Calculated properties

Calculations on H-decorated O vacancy near the interface of amorphous SiO2 on amorphous InGaZnO4 (interface model 2) (3.2 Å into the amorphous InGaZnO4 from interface 1) with hybrid DFT (HSE06) (remark: one site in one model; the defect moves or rebonds away from this site; an unsure charge correction; a lower structure may be missing; the passivant doesn't stay bonded at the defect; includes a wider rearrangement of the stack; not checked against measurements) yield an energy gain on capture of a free H atom (positive if bound) without change of the charge state +2 of 1.17 eV, a detachment energy of hydrogen as a free atom when the Fermi level lies at the valence band edge of amorphous InGaZnO4 of 5.18 eV, a hydrogen binding energy (positive when bound, relative to the free atom) for a midgap Fermi level in amorphous InGaZnO4 of 3.87 eV and an energy required to remove the H atom to a free atom, with the Fermi level at the CBM of amorphous InGaZnO4 of 2.56 eV.